Calculated properties

When GaFe3Zr2 in P6_3/mmc, no. 194 is calculated with PBE, the density of states within about 0.4 eV of the Fermi level is 0.720 states/eV per atom, the spin polarisation near the Fermi level is -0.87 % and the largest spin moment on one atom is 1.617 μB.
When VTaCN in P31m, no. 157 (+0.75% uniaxial strain along [11-20]) is calculated with RPBE, the density of states within about 0.4 eV of the Fermi level is 0.625 states/eV per atom.